First-principles data

| Crystal | Symmetry | Case | Method | Remark | Result |
|---|---|---|---|---|---|
| Li$_{7}$NbO$_{6}$ | R3 | antisite niobium on the lithium sublattice, site 3a at 0 0 0 | r2SCAN with HSE06 band edges | The perfect crystal gains by a distortion that a defect or a carrier set off in another calculation, so it is probably unstable at 0 K, and these numbers are for the undistorted form | unpaired-electron count n$_{unp}$ at a net charge of -2 0.00 |
| MgBeS2 | I-42d | interstitial Mg | r2SCAN with HSE06 band edges | further charges may be stable | unpaired-electron count n$_{unp}$ at a net charge of +2 0.00; unpaired-electron count n$_{unp}$ at a net charge of +1 1 |
| Ba$_{3}$InSe$_{4}$Br | I4/mcm | potassium-for-barium substitution, site 8h at 0.15 0.65 0 | r2SCAN+rVV10 with HSE06 band edges | further charges may be stable | unpaired-electron count n$_{unp}$ at a net charge of +1 0.00; unpaired-electron count n$_{unp}$ at a net charge of 0 1; unpaired-electron count n$_{unp}$ at a net charge of -1 0.00 |
| wolframite-type scandium tantalate | - | magnesium-for-scandium substitution | r2SCAN with HSE06 band edges | further charges may be stable | unpaired-electron count n$_{unp}$ at a net charge of +3 0.00; unpaired-electron count n$_{unp}$ at a net charge of 0 1; unpaired-electron count n$_{unp}$ at a net charge of -1 0.00 |
| barium hexafluoroantimonate (BaSb$_{2}$F$_{12}$) | P$\bar{1}$ | germanium-for-antimony substitution | r2SCAN+rVV10 with HSE06 band edges | further charges may be stable | unpaired-electron count n$_{unp}$ at a net charge of 0 1; unpaired-electron count n$_{unp}$ at a net charge of -1 0.00 |
| diamond cubic Si | Fd-3m | F on Si's site | r2SCAN with HSE06 band edges | - | unpaired-electron count n$_{unp}$ at a net charge of +1 0.00; unpaired-electron count n$_{unp}$ at a net charge of 0 1; unpaired-electron count n$_{unp}$ at a net charge of -1 0.00 |
| InAsF$_{6}$ | R$\bar{3}$ | missing fluorine atom | r2SCAN with HSE06 band edges | further charges may be stable | unpaired-electron count n$_{unp}$ at a net charge of +1 0.00; unpaired-electron count n$_{unp}$ at a net charge of 0 1; unpaired-electron count n$_{unp}$ at a net charge of -1 0.00 |
| BaSr4Au2O8 | I4/mmm | K on Ba's site | r2SCAN with HSE06 band edges | further charges may be stable | unpaired-electron count n$_{unp}$ at a net charge of 0 1; unpaired-electron count n$_{unp}$ at a net charge of -1 0.00 |
| Na$_{2}$BeSiO$_{4}$ | P2$_{1}$/c | antisite beryllium on the silicon sublattice | r2SCAN with HSE06 band edges | further charges may be stable | unpaired-electron count n$_{unp}$ at a net charge of -1 1; unpaired-electron count n$_{unp}$ at a net charge of -2 0.00 |
| Ta$_{4}$Co$_{5}$As$_{5}$ | I$\bar{4}$ | silicon-for-arsenic substitution, site 8g at 0.09 0.21 0.75 | r2SCAN with HSE06 band edges | further charges may be stable | unpaired-electron count n$_{unp}$ at a net charge of +1 2; unpaired-electron count n$_{unp}$ at a net charge of 0 1; unpaired-electron count n$_{unp}$ at a net charge of -1 0.00 |
| P$_{2}$S$_{7}$ | P2$_{1}$/c | missing phosphorus atom, site 4e at 0.34 0.71 0.82 | r2SCAN+rVV10 with HSE06 band edges | From another starting structure this defect rearranged the whole cell, so a lower form exists, its energies are upper limits, and its levels may be wrong | unpaired-electron count n$_{unp}$ at a net charge of +1 0.00; unpaired-electron count n$_{unp}$ at a net charge of 0 1; unpaired-electron count n$_{unp}$ at a net charge of -1 0.00 |
| CsTa3O6(SeO3)2 | P-3m1 | Mo on Ta's site, site 2d at 1/3 2/3 0.3 | r2SCAN with HSE06 band edges | further charges may be stable | unpaired-electron count n$_{unp}$ at a net charge of +1 0.00; unpaired-electron count n$_{unp}$ at a net charge of -2 3 |
| LaCuHf$_{2}$N$_{4}$ | Cmcm | missing lanthanum atom | r2SCAN with HSE06 band edges | - | unpaired-electron count n$_{unp}$ at a net charge of -2 1; unpaired-electron count n$_{unp}$ at a net charge of -3 0.00 |
| AgInP$_{2}$Se$_{6}$ | P$\bar{3}$1c | sulfur-for-selenium substitution | r2SCAN+rVV10 with HSE06 band edges | - | unpaired-electron count n$_{unp}$ at a net charge of +1 1; unpaired-electron count n$_{unp}$ at a net charge of 0 0.00 |
| InGa$_{2}$Te$_{3}$ | C2/m | missing indium atom | r2SCAN+rVV10 with HSE06 band edges | further charges may be stable | unpaired-electron count n$_{unp}$ at a net charge of 0 1; unpaired-electron count n$_{unp}$ at a net charge of -1 0.00; unpaired-electron count n$_{unp}$ at a net charge of -3 0.00 |
| Zn$_{3}$Te$_{2}$Se | Cc | tellurium interstitial | r2SCAN+rVV10 with HSE06 band edges | further charges may be stable | unpaired-electron count n$_{unp}$ at a net charge of +2 0.00; unpaired-electron count n$_{unp}$ at a net charge of 0 0.00; unpaired-electron count n$_{unp}$ at a net charge of -1 1 |
| corundum-type gallium oxide | - | gallium interstitial | r2SCAN with HSE06 band edges | further charges may be stable | unpaired-electron count n$_{unp}$ at a net charge of +3 0.00; unpaired-electron count n$_{unp}$ at a net charge of +2 1 |
| SrSnSi$_{3}$O$_{9}$ | P$\bar{6}$c2 | antisite tin on the silicon sublattice | r2SCAN with HSE06 band edges | - | unpaired-electron count n$_{unp}$ at a net charge of 0 0.00; unpaired-electron count n$_{unp}$ at a net charge of -1 1; unpaired-electron count n$_{unp}$ at a net charge of -2 0.00 |
| KSc$_{2}$F$_{7}$ | Cmmm | potassium interstitial | r2SCAN with HSE06 band edges | further charges may be stable | unpaired-electron count n$_{unp}$ at a net charge of +1 0.00; unpaired-electron count n$_{unp}$ at a net charge of 0 1 |
| CaF2 | Pnma | interstitial Li | r2SCAN with HSE06 band edges | further charges may be stable | unpaired-electron count n$_{unp}$ at a net charge of +1 0.00; unpaired-electron count n$_{unp}$ at a net charge of 0 1 |
| AgMg$_{2}$AlTe$_{4}$ | I$\bar{4}$2m | missing magnesium atom | r2SCAN+rVV10 with HSE06 band edges | further charges may be stable | unpaired-electron count n$_{unp}$ at a net charge of +2 0.00; unpaired-electron count n$_{unp}$ at a net charge of +1 1; unpaired-electron count n$_{unp}$ at a net charge of -1 1; unpaired-electron count n$_{unp}$ at a net charge of -2 0.00 |
| Mg3HgTe4 | P-43m | interstitial Te | r2SCAN+rVV10 with HSE06 band edges | - | unpaired-electron count n$_{unp}$ at a net charge of +2 0.00; unpaired-electron count n$_{unp}$ at a net charge of +1 1; unpaired-electron count n$_{unp}$ at a net charge of 0 0.00 |
| zirconium(IV) nitride (Zr$_{3}$N$_{4}$) | Pnma | zirconium interstitial | r2SCAN with HSE06 band edges | - | unpaired-electron count n$_{unp}$ at a net charge of +4 0.00; unpaired-electron count n$_{unp}$ at a net charge of +3 1; unpaired-electron count n$_{unp}$ at a net charge of +2 0.00 |
| KLi$_{2}$AsSe$_{4}$ | I$\bar{4}$2m | manganese-for-lithium substitution | r2SCAN+rVV10 with HSE06 band edges | further charges may be stable | unpaired-electron count n$_{unp}$ at a net charge of +1 5; unpaired-electron count n$_{unp}$ at a net charge of 0 4 |
| delafossite YCuO$_{2}$ | R$\bar{3}$m | carbon-for-oxygen substitution | r2SCAN with HSE06 band edges | - | unpaired-electron count n$_{unp}$ at a net charge of +4 0.00; unpaired-electron count n$_{unp}$ at a net charge of +3 1; unpaired-electron count n$_{unp}$ at a net charge of +2 0.00; unpaired-electron count n$_{unp}$ at a net charge of 0 2; unpaired-electron count n$_{unp}$ at a net charge of -1 1; unpaired-electron count n$_{unp}$ at a net charge of -2 0.00 |
| MgZnO$_{2}$ | R$\bar{3}$m | antisite zinc on the magnesium sublattice | r2SCAN with HSE06 band edges | - | unpaired-electron count n$_{unp}$ at a net charge of +1 1; unpaired-electron count n$_{unp}$ at a net charge of 0 0.00 |
| CdZnSi$_{2}$P$_{4}$ | I$\bar{4}$ | arsenic-for-silicon substitution, site 2b at 0 0 0.5 | r2SCAN with HSE06 band edges | - | unpaired-electron count n$_{unp}$ at a net charge of +1 0.00; unpaired-electron count n$_{unp}$ at a net charge of 0 1; unpaired-electron count n$_{unp}$ at a net charge of -1 0.00 |
| LaAgOS | P4/nmm | O vacancy | r2SCAN with HSE06 band edges | further charges may be stable; The perfect crystal gains by a distortion that a defect or a carrier set off in another calculation, so it is probably unstable at 0 K, and these numbers are for the undistorted form | unpaired-electron count n$_{unp}$ at a net charge of +2 0.00; unpaired-electron count n$_{unp}$ at a net charge of +1 1 |
| NH$_{4}$Y(C$_{2}$O$_{4}$)(SO$_{4}$)·H$_{2}$O | P2$_{1}$/c | missing hydrogen atom, site 4e at 0.03 0.59 0.26 | r2SCAN+rVV10 with HSE06 band edges | - | unpaired-electron count n$_{unp}$ at a net charge of +1 0.00; unpaired-electron count n$_{unp}$ at a net charge of 0 1; unpaired-electron count n$_{unp}$ at a net charge of -1 0.00 |
| 3R beta-CuSCN | R3m | Cl on S's site | r2SCAN with HSE06 band edges | - | unpaired-electron count n$_{unp}$ at a net charge of 0 1; unpaired-electron count n$_{unp}$ at a net charge of -1 0.00 |
| rubidium cadmium chloride (RbCdCl$_{3}$) | Pnma | oxygen-for-chlorine substitution, site 4c at 0.47 0.25 0.1 | r2SCAN+rVV10 with HSE06 band edges | - | unpaired-electron count n$_{unp}$ at a net charge of +1 0.00; unpaired-electron count n$_{unp}$ at a net charge of 0 1; unpaired-electron count n$_{unp}$ at a net charge of -1 0.00 |
| CuMg$_{2}$GaS$_{4}$ | I$\bar{4}$2m | fluorine-for-sulfur substitution | r2SCAN with HSE06 band edges | - | unpaired-electron count n$_{unp}$ at a net charge of +1 0.00; unpaired-electron count n$_{unp}$ at a net charge of 0 1; unpaired-electron count n$_{unp}$ at a net charge of -1 0.00 |